Within r²SCAN, Ba₄Sr₆PdPt [Pmmm] (1 + 1 superlattice) is found to have a mean distance from Pt to its 6 nearest neighbours of 3.017 Å.